- AgAlY in P-62m: PET-OMat-S (machine-learned potential) (remark: without LO-TO splitting) maximum zone-center phonon frequency (no LO-TO splitting) 254 1/cm